When interstitial H in amorphous In-La oxide (In:La = 5:1) (mean over sites) is calculated with HISS (remark: a learned potential made the glass; not checked against measurements; a larger cell would probably lower r2SCAN's barrier at some sites), the E_a,min of the single hop from H on metal to hydroxyl, q = -1 is 1.36 eV.
We ran PBEsol ΔSCF on r2SCAN+rVV10 geometries on a C atom (in C6H6N; bonded to H and 2 C, and to Ru of the surface; C-C 1.43 to 1.44 Å, C-surface Ru 2.49 Å; one of 2 alike) of the adsorbed product of the step aniline → NHPh* + H* (aniline dissociates at a bond to H) on uncovered (0001) face of ruthenium (θ = 0.99 nm⁻²) (remark: not checked against measurements; the product may have lower forms) and found that its core-level C 1s binding-energy shift (relative to C bonded to H and 2 C in gaseous aniline, C-C 1.39 to 1.40 Å, after adding the adsorbate-free surface's work function) is -0.17 eV.
We ran RPBE//rev-vdW-DF2 on the surface reaction CHCHCHCHCHCHO* + O* ⟶ CHCHCCHCHCHO* + OH* on the Rh(100) slab (remark: not checked against measurements) and found that its reaction energy at infinite separation of the adsorbed species is -0.06 eV.
We ran r2SCAN+rVV10 on an orthorhombic (Pca2_1) Hf0.5Zr0.5O2(001) ferroelectric capacitor with Ta-terminated TaN(111) electrodes at zero bias (8 cation planes thick, ordered alloy, rock-salt TaN strained to fit the film, abrupt single-domain model, polarization counted from cubic fluorite, with 1 O added for each outermost cation at its top interface, polarized away from the top interface) (remark: not checked against measurements) and found that its internal electric field along the film normal (positive along the polarization) is 5.2 MV/cm.
We ran DFT (PBEsol) on the band of the symmetric Si-C stretch of CH3 bonded to Si (mixed with the symmetric Si-O stretch of O bonded to two Si; one mode per cell) at the reacting site before the step O-SiMe3* + HfCl4 → O-HfCl3* + SiMe3Cl (earlier: SiMe3(NMe2) binds at O-H and loses NMe2 as HNMe2) on alpha-cristobalite SiO2 (101) surface carrying 4.9 × 10¹⁴ single silanols/cm² (cell area 1.6 nm²) and found that its mean length of the bonds involved in the stretch is 1.864 angstrom.
We ran DFT (r2SCAN) on an O atom (bonded to 3 Ga; 3.60 Å from the defect) at interstitial H (charge +1; as a hydroxyl; nearest metals Ga at 2.5 Å, Ga at 2.6 Å, Ga at 2.6 Å, Ga at 2.7 Å and Ga at 3.3 Å) in amorphous oxide of Ga and Zn in the atomic ratio 5:1 (remark: not checked against measurements; a learned potential made the glass; includes a lasting rearrangement of the glass; without the cell's charged background, about 0.2 eV higher per unit of positive charge; with the core hole its sign may differ) and found that its initial-state O 1s binding energy relative to the average for oxygen in the defect-free film is -0.07 eV and its defect-induced initial-state shift in the O 1s binding energy of the same atom is 0.04 eV.
We ran optB88-vdW//rev-vdW-DF2 on the reaction Al(EtCp)(CH3)2* → Al(CH3)2* + (EtCp)* on Al/Ru-terminated RuAl(110) (remark: the same calculation in rev-vdW-DF2 missed its lab check; an adsorbate's ring lies on the surface, and has nearly left its metal; further bonds break past the saddle) and found that its intrinsic activation energy of the surface step, from the adsorbed reactant is 0.11 eV.
We ran transition-state theory on r2SCAN+rVV10 on one Cu adatom at the triangular-microfaceted B step of the Re(0001) surface (remark: this method missed its lab check on barriers) and found that its hopping rate per path for step descent at 25 °C is 3.9e+06 s⁻¹, its hopping rate per path for step descent at 100 °C is 5.4e+07 s⁻¹, its hopping rate per path for step descent at 250 °C is 1.1e+09 s⁻¹ and its hopping rate per path for step descent at 400 °C is 5.6e+09 s⁻¹.
When a gain peak (mostly the scissor of CH2 bonded to C and Si) in the infrared difference spectrum (after less before, reacting groups only, field normal to the surface, 20 cm-1 line width) of the step Si-H* + Si(nPr)Cl3 → Si-Si(nPr)Cl2* + HCl on Si(100)-(2×1), with one H on each dimer atom (1.2 nm² cell) is calculated with r2SCAN+rVV10 (remark: not checked against measurements; the product may have lower forms), the IR band strength gained per cell, quoted for a single line with the same peak height is 1.1 km/mol.
We ran HSE06-D3(BJ)//r2SCAN+rVV10 on the reaction O-H* + Zr(NMe2)4 → O-Zr(NMe2)3* + HNMe2 (first ligand exchange) on monoclinic HfO2(001) bearing 7.6 bridging OH per nm² (hydroxylated) (1.06 nm² supercell) (remark: not checked against measurements) and found that its ΔE_rxn (separated reactants → separated products) is -2.56 eV, its final-state energy with the by-product desorbed, referenced to the isolated reactants (best site found) is -3.03 eV, its energy of the adsorbed products relative to the separated reactants, prior to desorption is -3.05 eV and its energy change on desorption of the product molecule (adsorbed → gas) is 0.49 eV.
We ran optB88-vdW//rev-vdW-DF2 on TaF5 adsorbed on Si-terminated TaSi2(10-12) precovered with 13.8 H per nm² (1.53 nm² cell) (remark: the same calculation in rev-vdW-DF2 missed its lab check on clean surfaces) and found that its adsorbate binding energy (negative = attractive) is -0.72 eV.
We ran LC-ωPBE on a N3≡Si• dangling bond near the Si3N4/Al0.25Ga0.75N polar-face interfaces (5.1 Å into the amorphous Si3N4 from interface 2, the N face, (000-1), of Al0.25Ga0.75N against Si3N4, total charge 0, reaction: Si• + NH3 → Si-NH2 + H) (remark: one path at one site in one model; the bonds that change differ from those named; an end point may not be fully relaxed; not checked against measurements) and found that its reverse reaction barrier is 0.43 eV.